{"formula": "Ba-alloyed SrZrO3 perovskite with 2 Ba on the Sr sublattice per 8 formula units", "case": "one special quasirandom structure, stress-free", "xc": "HSE06 on r2SCAN+rVV10 geometries", "remark": "not checked against measurements", "energy relative to 0.75 perovskite SrZrO3 + 0.25 perovskite BaZrO3 [meV per formula unit]": 41.5}
{"formula": "InGaZnO4", "sg": "P2/m, no. 10", "case": "Au replacing Ga (Au_Ga), ordered cation arrangement, net magnetization 1 μB (q = +1), 0 μB (q = 0)", "xc": "HISS", "remark": "such values missed their lab check", "emission width at 0 K (electron capture at charge +1) [eV]": 0.47}
{"formula": "sinoite (Si2N2O)", "case": "vacancy–vacancy defect pair (V_O–V_Si), charge -2, atom: Si with 3 N at 1.62 to 1.77 Å and 1 O at 1.67 Å, 3.0 Å from the defect", "xc": "r2SCAN", "remark": "the vacancy's electrons may be shared out unevenly", "Bader charge of Si (ground state) [e]": 3.11, "change in the Bader charge of Si (from the perfect crystal) [e]": -0.02}
{"formula": "gaseous HOI", "case": "name: hypoiodous acid", "xc": "ωB97M-V//ωB97X-D3(BJ)", "I 5p share of the orbital emptied by vertical ionization [%]": 79, "O 2p share of the orbital emptied by vertical ionization [%]": 21, "root-mean-square radius of the orbital emptied by vertical ionization [Å]": 1.6}
{"formula": "the gas-phase reaction Ge(allyl)Me3 → GeMe3 + allyl", "xc": "a collision-limit estimate on r2SCAN-D4//PBE0-D3(BJ)", "remark": "not checked against measurements", "log10 of an upper bound on the high-pressure rate constant in s⁻¹ (200 °C)": -7.9, "log10 of an upper bound on the high-pressure rate constant in s⁻¹ (300 °C)": -3.3, "log10 of an upper bound on the high-pressure rate constant in s⁻¹ (400 °C)": 0.0}
{"formula": "antipolar orthorhombic (Pbca) HfO2 with Mn on 6.25% of the cation sites and compensating vacancies on 3.12% of the O sites", "case": "stress-free, one quasi-random Hf30Mn2O62 cell", "xc": "r2SCAN+rVV10", "effective coordination number of Mn": 5.5, "mean bond length of Mn [Å]": 2.174, "effective coordination number of Hf": 6.7, "mean bond length of Hf [Å]": 2.126, "effective coordination number of O": 3.4, "mean bond length of O [Å]": 2.127}
{"formula": "amorphous In-Ga-Zn oxide (In:Ga:Zn = 3:1:2)", "case": "O atom (bonded to 3 In and 1 Zn; 2.94 Å from the defect) at an O vacancy holding one H (charge +1; as H on metal; the missing O was bonded to 2 In, 1 Ga and 1 Zn; nearest metals Zn at 2.0 Å, In at 2.1 Å, Ga at 2.3 Å, In at 2.5 Å and Zn at 3.2 Å)", "xc": "HSE06 on r2SCAN geometries", "remark": "such values missed their lab check; a learned potential made the glass; the sign means little, as η is near 1", "quadrupole coupling C_Q of ¹⁷O [MHz]": -2.01}
{"formula": "clean TiN(100)", "case": "reaction MoO2Cl2 → MoO2Cl* + Cl* at a full inhibitor layer of aniline (bound by aniline → C6H6N* + ½ H2; 4.5 per nm²), less one molecule per cell,, A = 1.78 nm², P = 10 Pa", "xc": "transition-state theory on optB88-vdW//r2SCAN+rVV10", "remark": "not checked against measurements; the product can fall back, so it assumes a further step that takes 1 s; with estimated vibrations", "log10 of the net rate per site in s⁻¹, ignoring competing reactions (250 °C)": -6.2, "log10 of the net rate per site in s⁻¹, ignoring competing reactions (400 °C)": -4.6, "log10 of the net rate per site in s⁻¹, ignoring competing reactions (550 °C)": -3.5}
{"formula": "amorphous In-Ga oxide (In:Ga = 1:1)", "case": "In atom (with a share of the trapped electrons; neighbours O at 2.14, 2.16, 2.30, 2.31 and 2.38 Å; nearest metal In at 3.02 Å; 3.11 Å from the defect) at interstitial H (charge -1; as a hydroxyl; nearest metals Ga at 2.4 Å, Ga at 2.4 Å, Ga at 2.6 Å, In at 2.9 Å and In at 3.1 Å)", "xc": "r2SCAN", "remark": "not checked against measurements; a learned potential made the glass; it may ionize in a larger cell; metals trap two of the electrons, and in HSE06 such forms are almost never as stable as charge +1; includes a lasting rearrangement of the glass; without the cell's charged background, about 0.2 eV higher per unit of positive charge; with the core hole its sign may differ", "initial-state In 1s binding-energy shift (relative to its element's mean in the defect-free film) [eV]": 0.54, "initial-state In 1s binding-energy shift (relative to the same atom without the defect) [eV]": 0.29}
{"formula": "GeH2⁻ + AsH3⁺ ion-pair channel of gas-phase GeH2(AsH3) under electron impact", "xc": "CCSD(T)//ωB97X-D3(BJ)", "remark": "not checked against measurements", "thermochemical threshold energy at 0 K [eV]": 9.27}
{"formula": "SnF4⁻ + NH3⁺ ion-pair channel of gas-phase SnF4(NH3) under electron impact", "xc": "PBE0-D3(BJ)//ωB97X-D3(BJ)", "remark": "not checked against measurements", "thermochemical threshold energy at 0 K [eV]": 8.71}
{"formula": "β-Si3N4(0001) with 6.0 OH and 6.0 NH per nm²", "case": "(1-ethyl-1,4-cyclohexadiene)(ethylbenzene)ruthenium adsorbed, 1.50 nm² cell", "xc": "ωB97M-V//r2SCAN+rVV10", "remark": "not checked against measurements; the slab has a lower form", "molecular adsorption energy (negative if bound) [eV]": -1.02}